Simulation summary

orthorhombic CrHfSi (Pnma), Ta at the Hf position, 1 out of 8 by r2SCAN+rVV10 => density of states within about 0.4 eV of the Fermi level 0.608 states/eV per atom
monoclinic Bi4Sn2In5 (P2/m), (001) surface, thickness t = 11.0 Å by HSE (remark: doubtful: it includes the strain energy of another functional's geometry) => surface energy 0.28 J/m²
BaAg3In4 (P4/mmm), Rb substituting for Ba, 1 in 4 by MACE-MPA-0 (machine-learned potential) => substitution energy 1.39 eV
Nb3Mo2Ru, (010) film, about 14 Å thick ({110} on the underlying cubic axes) by GGA-PBEsol => lattice constant a 4.492 Å, lattice constant b 6.350 Å, mean distance to the nearest neighbour 2.682 Å, height between the outermost atoms 11.13 Å